Simulation summary

Compound & Method & Result \\
\hline
WS2 (0001)/NaBr (100) heterojunction & r²SCAN+rVV10 with HSE06 band edges & valence band offset of the film with respect to the substrate 1.38 eV; conduction band offset of the film with respect to the substrate -2.45 eV \\
P-3m1 HfSe2(0001) on F-43m GaP(110), fit 3 & r²SCAN+rVV10 with HSE06 band edges & valence band offset of the film with respect to the substrate -0.163 eV; conduction band offset of the film with respect to the substrate -1.38 eV \\
TaO2 (100) on a Ta2Se3 (10-1) substrate & r²SCAN+rVV10 & work of separation 0.416 J/m^2; minimum distance across the interface d_min 2.26 angstrom; junction contact potential 0.431 eV \\
Cu2WS4/WS2 bilayer & r²SCAN+rVV10 & interlayer binding energy per unit area 14.5 meV Å⁻²; interface spacing 3.32 angstrom; interfacial dipole 0.00263 eV \\